Calculated properties

[DFT (r2SCAN)] CaRuGa2 [P4/mmm]: lattice constant a = 3.161 Å, lattice constant c = 7.094 Å, density = 6.573 g/cm³, mean distance to the nearest neighbour = 2.743 Å